Calculated properties

orthorhombic BiSbS3 (space group #62) | HSE06@PBE | calculated band gap 1.6 eV